At the r2SCAN+rVV10 and r2SCAN level, Cd2GeSiAs4 (space group I-4, No. 82) shows an elastic stiffness C16 of 0.4 GPa.
According to DFT (r2SCAN), thallium(I) arsenate (space group P63, No. 173) has an elastic stiffness C11 of 16.2 GPa, an elastic stiffness C12 of 3.0 GPa, an elastic stiffness C13 of 9.5 GPa, an elastic stiffness C33 of 31.2 GPa and an elastic stiffness C44 of 13.5 GPa.
At the r2SCAN+rVV10 and r2SCAN level, LaGaSe2 (space group Pm, No. 6) shows an elastic stiffness C44 of 42.9 GPa, an elastic stiffness C55 of 36.7 GPa, an elastic stiffness C66 of 54.0 GPa, an elastic stiffness C15 of -5.1 GPa, an elastic stiffness C25 of -1.8 GPa and an elastic stiffness C35 of -6.6 GPa.
According to DFT (r2SCAN), Nb2P4O15 (space group P21, No. 4) has an elastic stiffness C44 of 51.0 GPa, an elastic stiffness C55 of 37.1 GPa, an elastic stiffness C66 of 52.9 GPa, an elastic stiffness C15 of -9.6 GPa, an elastic stiffness C25 of -4.1 GPa and an elastic stiffness C35 of -2.3 GPa.
According to DFT (r2SCAN), Cu3PSe2S2 (space group Pmn21, No. 31) has an elastic stiffness C44 of 30.1 GPa, an elastic stiffness C55 of 28.9 GPa and an elastic stiffness C66 of 32.0 GPa.
At the r2SCAN+rVV10 and r2SCAN level, calcium gluconate (space group C2, No. 5) shows an elastic stiffness C11 of 57.2 GPa, an elastic stiffness C12 of 7.6 GPa, an elastic stiffness C13 of 19.3 GPa, an elastic stiffness C22 of 58.3 GPa, an elastic stiffness C23 of 13.6 GPa and an elastic stiffness C33 of 44.1 GPa.
According to DFT (r2SCAN), SrLaGa3O7 (space group Cmm2, No. 35) has an elastic stiffness C11 of 208 GPa, an elastic stiffness C12 of 70.6 GPa, an elastic stiffness C13 of 73.7 GPa, an elastic stiffness C22 of 178 GPa, an elastic stiffness C23 of 62.3 GPa and an elastic stiffness C33 of 176 GPa.
At the r2SCAN+rVV10 and r2SCAN level, Ag2HgGeTe2S2 (space group C2, No. 5) shows an elastic stiffness C46 of 1.8 GPa.